1. C15H11AgCl3N5O3 (#2): DFT-HSE06 computed minimum direct band gap 2.93 eV, computed band gap including spin-orbit coupling 2.92 eV
2. Rb2Mg3GeAs4 (#21): r²SCAN+rVV10 shifted to the HSE06 gap computed onset–gap separation (E_onset − E_gap) 0.28 eV, direct optical absorption onset E_onset at 10 μm⁻¹ 1.91 eV, optical absorption coefficient for vertical transitions at a wavelength of 589 nm 10 per μm, ideal solar cell efficiency η (thickness L = 0.5 μm, direct absorption) 24.9 %
3. NaAuF5 (P-1): DFT-r2SCAN computed minimum direct band gap with spin-orbit coupling 1.98 eV
4. BiFeO3 (C2/c): r²SCAN+U number of 2p electrons per oxygen atom in filled states 5.1, normalized first moment of the occupied O 2p projected density of states about the VBM -2.61 eV